Simulation summary

InGaTe2 (P3m1), +2.4% biaxial strain in the (0001) plane; DFT-LDA; lowest optical phonon at the zone centre (negative if imaginary) 18.84 cm⁻¹
CsRb2P (Fm-3m); r²SCAN; volume 37.3 Å³/atom
ordered SnSe<sub>1.75</sub>S<sub>0.25</sub> (No. 8); DFT-LDA (remark: doubtful: it includes the strain energy of another functional's geometry); formation energy -0.34 eV/atom
AgAlO2 (Pna21), +3% uniaxial strain along [001]; HSE; calculated smallest direct gap 2.587 eV